formula; space group; case; functional; remark; result
ZnTi5; P-6m2; -; PET-MAD-S 1.6 (machine-learned potential); without LO-TO splitting; maximum zone-center phonon frequency (no LO-TO splitting) 237 1/cm
Cs₂Bi₂O₅; P1, no. 1; -2.25% uniaxial strain along [100]; MACE-MPA-0+D3(BJ) (machine-learned potential); -; "energy difference ΔE with respect to the unstrained lattice 2.131 meV atom⁻¹; uniaxial normal stress (compression negative) -1.333 GPa"
Y₂Ag₂Ga; Cmmm, no. 65; -; DFT-HSE06; -; "density of states within about 0.2 eV of the Fermi energy 0.494 states/eV per atom; G_Hill 25.33 GPa; modulus of elasticity (Hill average) 67.65 GPa; polycrystalline Poisson's ratio ν (Hill average) 0.335; polycrystalline P-wave velocity 3.871 km s⁻¹; polycrystalline shear wave velocity 1.928 km s⁻¹"
WMoPt₂; Pmmm, no. 47; -; DFT-HSE06; -; bulk modulus 319 GPa
Sn₃Ge₅; R3m, no. 160; -; rSCAN; -; density of states within about 0.2 eV of the Fermi energy 0.091 states/eV per atom
YGa₂AlN₄; I4̄, no. 82; -; DFT-r2SCAN; -; ΔE_f -1.03 eV atom⁻¹
Ga₄AlP₃As₂; R3m, no. 160; -1.5% biaxial strain in the (10-10) plane; DFT-r2SCAN; -; "energy difference ΔE with respect to the unstrained lattice 5.396 meV atom⁻¹; mean in-plane stress (negative in compression) -2.759 GPa"
Ga3Al2P2Sb3; R3m; +1% biaxial strain in the (0001) plane, other dimensions held; DFT-PBEsol; -; lowest optical phonon frequency at Γ (imaginary shown as negative) 35.05 1/cm
Sc3AlO6; R-3; -; DFT-r2SCAN; -; calculated VBM–CBM gap 4.98 eV
Cd₃AsBr₂Cl; Pm, no. 6; -; DFT-r2SCAN; -; "polycrystalline shear wave velocity 1.167 km s⁻¹; Debye temperature from elastic constants 119.8 K"
HgZn₇Se₈; P3m1, no. 156; -; DFT-HSE06; -; calculated smallest valence-to-conduction band gap at the same k-point 1.352 eV
Zr₃CuAu₅Al₃; Imm2, no. 44; -; DFT-HSE06; -; V/N 17.5 Å3/atom
TaNi2Sn; Fm-3m; -; rMS-RPBEl; -; V/N 14.5 Å3/atom
Zr₂VFe₃; R3̄m, no. 166; at 4 GPa; DFT-r2SCAN; doubtful; "density of states within about 0.2 eV of the Fermi energy 0.745 states/eV per atom; near-E_F spin polarization 25.38 %; largest local spin magnetic moment μ_spin 2.318 μB"
In₃SnGe₂Sb₃; R3, no. 146; -; DFT-HSE06; -; "density of states within about 0.4 eV of the Fermi energy 0.316 states/eV per atom; largest normal-mode wavenumber at the simulation cell's Brillouin-zone center 165.0 1/cm; mixing enthalpy with respect to P3m1 InSnSb and P3m1 InGeSb 6.965 meV atom⁻¹"
alpha-sodium azide; -; -; DFT-r2SCAN; -; calculated smallest valence-to-conduction band gap at the same k-point 4.902 eV
D0a NbNi₃; -; +1% uniaxial strain along [010]; DFT-r2SCAN; -; lowest optical phonon frequency at Γ (imaginary shown as negative) 142.9 1/cm
Tl₂AlGaS₄; I4̄2m, no. 121; -; DFT-PBEsol; -; density of states within about 0.2 eV of the Fermi energy 0.113 states/eV per atom
CoSnSb; F4̄3m, no. 216; -; N12; -; bulk modulus 108 GPa
TaNi6Zn; P-6m2; -; DFT-PBEsol; -; "density of states within about 0.2 eV of the Fermi energy 0.658 states/eV per atom; G_Hill 83.29 GPa; modulus of elasticity (Hill average) 222.1 GPa; elastic stiffness c11 345.5 GPa; elastic stiffness c12 171.1 GPa; elastic stiffness c13 142.9 GPa"
TaNb₅N₆; P6̄m2, no. 187; -; DFT-r2SCAN; -; density of states within about 0.4 eV of the Fermi energy 0.193 states/eV per atom
TiPtS₂Te₂; P3m1, no. 156; -; rVV10; -; "calculated density 6.513 g cm⁻³; ⟨d_NN⟩ 2.615 angstrom; cell length a 3.737 angstrom; unit cell dimension c 11.85 angstrom; average distance from the Ti site to its 6 nearest neighbors 2.528 angstrom"
RbKAuAs; P2₁/m, no. 11; -; r²SCAN+D3(BJ)-ATM; -; m_e* 0.32 m0
LiCuSe; P6̄m2, no. 187; -; vdW-DF; -; V/N 19.9 Å3/atom
K₃ScCl₆; R3̄, no. 148; +2.4% uniaxial strain along [0001]; HSE12; -; lowest optical phonon frequency at Γ (imaginary shown as negative) 53.68 1/cm
PdCu5; P-62m; -; DFT-HSE06; -; density of states within about 0.2 eV of the Fermi energy 0.253 states/eV per atom
Sr₆Ag₃Al₂Sn; C2, no. 5; -; optB88-vdW; doubtful: it includes the strain energy of another functional's geometry; mixing enthalpy with respect to Amm2 Sr₂AgAl and Amm2 Sr₂AgSn 0.884 meV atom⁻¹
Sn3S5Se; R3; -; vdW-DF2; -; ΔE_f -0.39 eV atom⁻¹
TiCoCuIn; F4̄3m, no. 216; -; DFT-PBEsol; -; V/N 14.0 Å3/atom
Zn₂Cd₃S₂Te₃; Imm2, no. 44; -; Stillinger-Weber (force field); -; V/N 27.8 Å3/atom
Cd3Ga3Sb3SeS2; Cm; -; mBEEF; -; m_e* 0.07 m0
Sc₄TiN₄; I4/m, no. 87; -; DFT (LDA); doubtful: it includes the strain energy of another functional's geometry; ΔE_f -2.04 eV atom⁻¹